Compound & Symmetry & Case & Method & Result \\
\hline
PdMnAs & P4/nmm & transition: Curie & PBE linear response & Curie-Weiss temperature from linear response 537 K \\
FeMnBaOSe$_{2}$ & P2$_{1}$/m & transition: Néel & PBE+U linear response & Curie-Weiss temperature from linear response -653 K; linear-response magnon bandwidth W 68 meV; spin-wave speed c from linear-response exchange parameters 25.7 km/s \\